1. tantalum diboride (space group P6/mmm, hexagonal), interstitial fluorine (F$_{\mathrm{i}}$) diffusion: DFT-r2SCAN (remark: not checked against measurements; the real crystal is probably full of vacancies, unlike this ideal one) migration barrier for diffusion within the (001) plane (without zero-point energy) 0.35 eV, migration barrier for diffusion within the (001) plane (with zero-point energy) 0.34 eV
2. zinc blende indium phosphide (space group F$\bar{4}$3m, cubic), tin-vacancy pair (Sn$_{\mathrm{In}}$–Va$_{\mathrm{In}}$), q = -2: DFT-r2SCAN (remark: such values missed their lab check, which had only other elements; one k-point can split like atoms by about 0.3 eV) initial-state P 2p binding-energy shift from the perfect crystal (one atom 4.4 Å from the defect's centre) 0.01 eV, initial-state In 3d binding-energy shift from the perfect crystal (mean over 2 atoms 4.5 Å from the defect's centre) -0.62 eV, initial-state In 3d binding-energy shift from the perfect crystal (mean over 4 atoms 5.4 Å from the defect's centre) -0.64 eV, initial-state In 3d binding-energy shift from the perfect crystal (one atom 6.1 Å from the defect's centre) -0.61 eV
3. CH$_{3}$OH(a) → CH$_{3}$O(a) + H(a) on Ti$_{5}$Si$_{3}$(0001)-Si/Ti: optB88-vdW//rev-vdW-DF2 (remark: not checked against measurements; the program warned about an electronic state) reaction energy (each species adsorbed separately) -2.93 eV
4. TiN(001)/monoclinic HfO$_{2}$(010)/TiN(001) capacitor with excess oxygen (3.7 atoms/nm²), Hf atom (bonded to 6 O at 1.99 to 2.27 Å; 3.4 Å from the defect's centre; 3.5 Å into the monoclinic HfO2(010) from the electrode's outer plane) at La on Hf's site (2.8 Å into the monoclinic HfO2(010) from the electrode's outer plane) in a stack: r2SCAN ΔSCF (remark: atoms' shifts narrowly missed their lab check; one small model of the interface; the oxide's binding energies are probably too high) difference of the Hf 4f binding energy from that of gaseous HfF4 (the solid's counted from the Fermi level, and the gas's from the vacuum level) -8.98 eV
5. dissociation of adsorbed CH$_{3}$CH$_{2}$OH to adsorbed CH$_{2}$CH$_{2}$OH and H on Ir(111) with 3.1 preadsorbed acetylacetonate ligands per nm², 1.61 nm² cell, acac: acetylacetonate: harmonic transition-state theory on RPBE//rev-vdW-DF2 (remark: the layer has a lower arrangement that the search missed; the layer rearranges into a higher form than its reference, and a lower one may exist; the search may have missed a lower arrangement of the layer) log10 of the reaction probability per collision from the gas (300 °C, if the layer doesn't block it) -26.5
6. pristine wurtzite ZnO(10$\bar{1}$0), etch step Cl2(g) → Cl (on 1 O and 1 Zn) + Cl (on 2 Zn), with the surface's Zn-O formed, and Zn-O parted (Cl2 breaking its Cl-Cl bond), supercell cross-section 1.34 nm²: r2SCAN+rVV10 highest occupied level of the slab (before the step, relative to vacuum) -5.91 eV, lowest unoccupied level of the slab (before the step, relative to vacuum) -4.68 eV, change in the cell's outward dipole (at the transition state, from the surface before the step) -0.43 e Å
7. monoclinic ZrO2 (space group P21/c), Ta migration by the interstitial mechanism, path: the lowest for long-range travel along one line, charge +2: DFT-r2SCAN (remark: not checked against measurements) migration barrier 2.67 eV
8. F dopant at the O site of amorphous In-Ga-O with cation ratio In:Ga = 1:2, O site originally coordinated by Ga (1.82 Å) and two In (2.10 and 2.21 Å): DFT-r2SCAN (remark: a learned potential made the glass; not checked against measurements; one site in one model) Fermi level, counted upwards from the conduction band minimum, at which the ion takes two electrons and parts into a neutral O vacancy and a distant ion (charge +1) 0.60 eV
9. amorphous Al$_{2}$O$_{3}$ bearing 7.2 OH groups per square nanometer, N atom (in C11H24N3Zr; bonded to H, 2 C and Zr; donating an H bond to O) of reacted ZrCp(NMe2)3 (turned into C11H24N3Zr (with H from the slab, on O)), adsorbed at a surface density of 0.45 × 10¹⁴ per cm²: PBEsol ΔSCF on r2SCAN+rVV10 geometries (remark: its lab check passed, but had no case like this; one small patch, and a learned potential made the glass; the surface is metastable, as it has a lower form; other products may be lower) core-level N 1s binding energy (from the vacuum level of the adsorbate-free surface, calibrated to one measured line) 404.80 eV
10. polar orthorhombic (Pca21) Hf0.5Zr0.5O2 with Ti on 12.5% of the cation sites, (111) film at 0% biaxial strain, one quasi-random Hf14Zr14Ti4O64 cell, uniform polarization reversal with oxygen crossing the cation planes, through Pbcm: HSE06 on r2SCAN+rVV10 geometries (remark: not checked against measurements) switching barrier 148.2 meV per formula unit
11. (2×1) Ge(100) with one hydrogen atom chemisorbed on each atom of the surface dimers, etch step (*Ge)2(*GeH)Ge• + SF4(g) → (*Ge)2(*GeH)GeF + SF3(g) (the dangling bond taking F from SF4), supercell cross-section 1.28 nm²: transition-state theory on rev-vdW-DF2//r2SCAN+rVV10 (remark: r2SCAN+rVV10 missed its lab check on barriers; semilocal DFT tends to lower or remove radicals' barriers) log10 of the rate of crossing the barrier in s⁻¹ (from the gas at 1 Torr, per free site, 25 °C) 2.9, log10 of the rate of crossing the barrier in s⁻¹ (from the gas at 1 Torr, per free site, 250 °C) 2.5, log10 of the rate of crossing the barrier in s⁻¹ (from the gas at 1 Torr, per free site, 600 °C) 2.5, log10 of the rate constant of crossing the barrier in s⁻¹ (from the adsorbed state, 25 °C) 7.0, log10 of the rate constant of crossing the barrier in s⁻¹ (from the adsorbed state, 250 °C) 9.5, log10 of the rate constant of crossing the barrier in s⁻¹ (from the adsorbed state, 600 °C) 10.9
12. H$_{3}$O⁺-mediated Ga–N bond hydrolysis in Ga(OH)F(H$_{2}$O)–NHGa(OH)$_{2}$(H$_{2}$O) (GaN cluster model) in aqueous solution, hydrolysis reaction, 3 additional explicit waters, etchant concentration 1 mol/L: ωB97M-V/SMD//B3LYP-D4 (remark: this method missed its lab check; the metal has fewer neighbors than in many solids, so may react far more easily than its film; the metal may hold too few waters; ωB97M-V's barriers on metals are below measured ones; forms with a further bridge, which can be much lower, were left out) Gibbs energy barrier at 25 °C (largest rise from the reactants or any minimum reached first) 71.9 kJ/mol, log10 of the Eyring rate per bond in s⁻¹ (25 °C, 1 mol/L of etchant) 0.2
13. gas-phase formation of RhCl(PF3)4 and H2 from RhH(PF3)4 and HCl by protonolysis: ωB97X-D3(BJ) activation entropy at 298 K and 1 bar (from separated reactants, singlet path) -151.3 J/(mol K), zero-point contribution to the activation enthalpy (from separated reactants, singlet path) 1.5 kJ/mol
14. the reaction HI* → H* + I* on Si-terminated TaSi2(10-12) precovered with 6.5 I per nm², 1.53 nm² cell: rev-vdW-DF2 (remark: the barrier may be too high, as the path starts above the reactants' lowest state; the layer rearranges into a higher form than its reference, and a lower one may exist; the search may have missed a lower arrangement of the layer) I-H distance in the transition state (breaking bond) 2.15 Å, magnitude of the transition state's imaginary frequency (rigid slab) 483 cm-1, net Bader charge on the adsorbate in the transition state -0.66 e, zero-point correction to the forward barrier -0.04 eV
15. β-Si$_{3}$N$_{4}$(0001) (clean, reconstructed surface), one impact of a neutral 5 eV Cl atom, incidence angle 0° from the normal, aimed 0.1 Å from the highest Si, line passing an Si (0.6 Å below the top) at 0.10 Å and an N (at the top) at 1.66 Å, 0 K, depths below the host's topmost atom, negative if above: r2SCAN molecular dynamics (remark: one trajectory, not a mean) depth of the projectile (at 119 fs) -1.60 Å, depth of the projectile (at 161.2 fs) -2.03 Å, depth of the projectile (at 203.3 fs) -1.84 Å, depth of the projectile (at 245.4 fs) -1.73 Å
16. initially clean Mo(100) with 2.5 F atoms added per nm², recoil ejection of F from the surface, momentum imparted along the outward normal to the topmost atom, F, held to the surface by 2 F-Mo bonds, 0.79 nm² surface cell at 0 K: RPBE on r2SCAN geometries (remark: the same calculation in r2SCAN missed its lab check on differences between elements' cohesive energies) frozen-atom removal energy (to take neutral F far away with every atom frozen) 5.20 eV
17. Bi/Sc co-doped SrTiO$_{3}$ perovskite (2 Bi replacing Sr and 2 Sc replacing Ti per 8 f.u.), single SQS cell, no applied stress, Cc space group: DD-PBE0 on r2SCAN+rVV10 geometries (remark: not checked against measurements) computed band gap 3.97 eV
18. SiO2 on 4H-SiC(11-20), O atom (bonded to 2 Si at 1.61 to 1.62 Å with an angle of 116°; 4.1 Å from the defect's centre; 1.4 Å into the amorphous SiO2 from the interface) at Si on C's site (charge 0; 2.0 Å into the 4H-SiC from the interface) in a stack: r2SCAN ΔSCF on HSE06 geometries (remark: atoms' shifts narrowly missed their lab check; one small model of the interface) core-level O 1s binding-energy shift (relative to the mean line inside the amorphous SiO2 without the defect) -0.84 eV
19. single Ni atom adsorbed on Nb(100): r2SCAN+rVV10 (remark: this method missed its lab check on metal adatoms) adsorption energy from the free atom (negative if bound) -4.953 eV
20. o-Hf$_{0.5}$Zr$_{0.5}$O$_{2}$(100) on a-SiO$_{2}$, Si atom (bonded to 4 O at 1.57 to 1.68 Å; 2.8 Å from the defect's centre; 1.0 Å into the amorphous SiO2 from the interface) at an O vacancy with added F (charge +1; 0.4 Å into the orthorhombic Hf0.5Zr0.5O2 from the interface) in a stack: DFT-HSE06 (remark: one small model of the interface; the alloy is an ordered stand-in) intrinsic-atomic-orbital (IAO) charge of Si (ground state) 1.77 e
21. aqueous H$_{2}$O$_{2}$ with NH$_{3}$ oxidizing the Si-Si bond of the Si native-oxide model cluster SiH(OSiH$_{3}$)$_{2}$-SiH$_{3}$, 3 extra waters included explicitly, relative to the preassociated etchant at 1 M, multistep oxidation path: LC-ωPBE-D3(BJ)/SMD//B3LYP-D4 (remark: this method missed its lab check; the change with temperature is unreliable; rough, as its top isn't a saddle) log10 of the Eyring rate per bond in s⁻¹ (80 °C, 1 mol/L of preassociated etchant) -0.1
22. 16-formula-unit cell of α-PbO$_{2}$-phase TiO$_{2}$ containing 1 In and 1 V in place of Ti atoms, relaxed to zero stress, lowest-energy configuration sampled: r2SCAN+rVV10 (remark: this method missed its lab check; these methods wrongly put other TiO2 phases below rutile; the α-PbO2-type cell's phonons weren't tested) energy relative to the rutile phase -39.2 meV per formula unit
23. α-quartz SiO2(0001) with 9.7 geminal silanols per nm², band of the Si-O stretch of O bonded to Hf and Si (mixed with the Hf-O stretch of O bonded to Hf and Si; one mode per cell) at the reacting site after the step O-H* + HfCl4 → O-HfCl3* + HCl, 1.4 nm² cell: rev-vdW-DF2 (remark: the product may have lower forms) mean length of the stretching bonds 1.621 Å
24. a single Mn adatom on bare Si(100), with buckled dimers (p(2×2)): rev-vdW-DF2 (remark: the same calculation in r2SCAN+rVV10 missed its lab check on barriers; the adatom is metastable, as it's lower once it enters or rearranges the surface; it may sink or react before it hops; probably depends on the cell's size; assumes that the spin changes freely along the path; functionals disagree on its spin) hopping diffusion barrier in the easiest direction 0.459 eV, hopping diffusion barrier in the second easiest direction 0.462 eV